First-principles data

With r²SCAN, we obtain for MoSi2-type Ti2Pd (space group I4/mmm) (-0.75% biaxial strain parallel to (110)) a calculated band gap of 0.00 eV.
With GGA-PBEsol, we obtain for ZrTiAg (space group I4mm) (+1% [100] uniaxial strain) a calculated band gap of 0.00 eV.
With r2SCAN+SOC, we obtain for RuCu4 (space group I4/mmm) a calculated band gap of 0.00 eV.
With LDA, we obtain for MgZrN2 (space group I4_1/amd) (-2% biaxial strain parallel to (001)) a calculated band gap of 0.51 eV.
Calculations on Ba2Sr2Ag (space group P4/mmm) with r²SCAN yield a calculated band gap of 0.00 eV.
Calculations on InGa3PSb2As (space group Pmm2) with HSE yield a calculated band gap of 0.47 eV.
Calculations on CaCdH2O2F2 (space group Pm) with HSE yield a calculated band gap of 5.02 eV.
With HISS, we obtain for Cs2P2SO5 (space group Imm2) (-2% biaxial strain parallel to (001)) a calculated band gap of 6.28 eV.
Calculations on MgLa2Ag (space group Fm-3m) with PBEsol+SOC yield a calculated band gap of 0.00 eV.
Calculations on BeZnS2 (space group R3m) (-1.6% biaxial strain in the (0001) plane) with r2SCAN-L yield a calculated band gap of 2.98 eV.
With HSE, we obtain for Zr3IrCoNiAl3 (space group P-6) (remark: doubtful: it relaxed to a cell whose proportions differ from the given one's by over 8%) a calculated band gap of 0.00 eV.
Calculations on ordered Sn0.25Si0.75 (space group P3m1) (under 2 GPa pressure) with r2SCANh yield a calculated band gap of 0.53 eV.